First-principles data

r2SCAN+rVV10 run on bare Cu(111), bis(ethylcyclopentadienyl)ruthenium adsorbed, 0.88 nm² cell finished: closest H···Cu contact, H of the molecule to Cu of the surface = 2.29 Å, net charge of the adsorbed molecule by Bader charge analysis = -0.06 e